Computed values

rutile SnO2 [P42/mnm], Co on Sn's site, charge +1, spin 1, about C2v symmetry, nucleus: Sn with 6 O at 2.05 to 2.11 Å, 3.7 Å from the atom with the most spin, mean of 4 alike by PBEsol on HSE06 geometries (remark: the ground state is unsure; another electronic state than HSE06's; not a gapped ground state in this method; the isotropic part lacks core polarization) -> isotropic ¹¹⁹Sn hyperfine coupling constant A<sub>iso</sub> 9.95 MHz, ¹¹⁹Sn dipolar hyperfine coupling T (A∥ = a<sub>iso</sub> + 2T) -0.22 MHz